Compound	Case	Method	Remark	E(-1/-2) − EV, with EV of In0.5Ga0.5As [eV]
As dangling bond (backed by one Al, one Ga and one In) with added F near the interface of Al2O3 on As-terminated In0.5Ga0.5As(001)	depth 0.8 Å in In0.5Ga0.5As from interface 2, between its lower As-terminated (001) face and Al2O3	r2SCAN meta-GGA	one site in one model; a lower structure may be missing; the passivant doesn't stay bonded at the defect; the defect moves or rebonds away from this site; the same calculation in HSE06 missed its lab check	0.18